Calculated properties

Measurements on TlI (Pm-3m) find a zone-centre TO phonon of 52 cm⁻¹ (CsCl type). According to PBE0, CsCl-type TlI (remark: without LO-TO splitting) has a highest Γ-point phonon frequency of 19 1/cm.

According to r2SCAN, K2V3O8 (P4bm) has a density of 2.88 g/cm3, a signed distance to the hull of all other phases (positive above) of -11 meV/atom and a cohesive energy (E<sub>coh</sub>) of 5.54 eV per atom.

At the r2SCAN+U level, GdV<sub>2</sub>O<sub>4</sub> (Fddd) shows a density of 6.66 g/cm3 and a signed distance to the hull of all other phases (positive above) of 54 meV/atom.

At the r2SCAN level, a (01-12)-oriented La<sub>2</sub>Sc<sub>2</sub>O surface (P-3m1) shows a surface energy σ of 0.7 J/m2.

At the r2SCAN level, a (10-11)-oriented Ba<sub>2</sub>SrTeO<sub>6</sub> surface (R-3) (remark: perhaps lowered by a distortion) shows a surface energy σ of 1.1 J/m2.

According to r2SCAN, Ca<sub>4</sub>Cu (C2/m) has a ħω_p (r²SCAN) of 3.13 eV, a r2SCAN resistivity of a square wire of width 8 nm at room temperature of 44.2 μΩ-cm, a Ziman resistivity ρ<sub>e</sub>-ph at T = 77 K of 4.51 μΩ-cm, an electron transport lifetime τ<sub>tr</sub> at room temperature (Drude model, r2SCAN) of 22.7 fs, a r2SCAN phonon-limited TCR at room temperature of 0.345 % per K and a resistivity anisotropy ρ<sub>max</sub>/ρ<sub>min</sub> (r2SCAN) of 1.25.

At the r2SCAN level, Ba<sub>2</sub>Cu<sub>3</sub>Sn<sub>5</sub> (Ibam) shows a formation energy from the elements of -0.4 eV per atom.

In experiments on CaO (cubic, Fm-3m), the formation enthalpy is -635.1 kJ/mol (298 K). According to r2SCAN+rVV10, CaO (P6<sub>3</sub>/mmc) has a formation energy from the elements of -3.2 eV per atom.

At the r2SCAN level, the (111) surface of Ba5Ir6O18 (Im-3) (remark: perhaps lowered by a distortion) shows a surface energy σ of 0.8 J/m2.

According to Boltzmann equation in the hybrid HSE06, Y3MoO6 (R-3) has a relative weight of the Wigner coherence term in κ<sub>lat</sub> at room temperature (BTE with the HSE06 hybrid functional) of 3.00 % and an average phonon linewidth-to-frequency ratio at room temperature from the Boltzmann transport equation with HSE06 of 1.20 %.

According to r2SCANh, RaTi<sub>2</sub>O<sub>5</sub> (Pnma) has a calculated electronic band gap of 4.2 eV.

According to strained cells' levels (r2SCAN, without spin-orbit coupling), chalcopyrite CuGaSe2 (I-42d) has an electron deformation potential of 6.7 eV.

According to HSE06, Cu2ZnGeTe2S2 (P1) has a calculated electronic band gap of 1.1 eV.

According to Ziman's formula (on r2SCAN's electron-phonon coupling, with PBEsol's spin-orbit correction), Ta<sub>5</sub>N<sub>6</sub> (P6<sub>3</sub>/mcm) has a phonon-limited TCR at room temperature (r2SCAN, including any SOC correction) of 0.402 % per K.

According to r2SCAN, FePd2Pt5 (P4/mmm) has a density of 17.35 g/cm3, a signed distance to the hull of all other phases (positive above) of 9 meV/atom, a cohesive energy (E<sub>coh</sub>) of 5.34 eV per atom and a DOS at the Fermi level of 0.86 per eV per atom.

According to HSE06, BaGe<sub>2</sub>O<sub>5</sub> (Cmce) has a calculated minimum direct energy gap of 3.91 eV and a calculated band gap with SOC of 3.91 eV.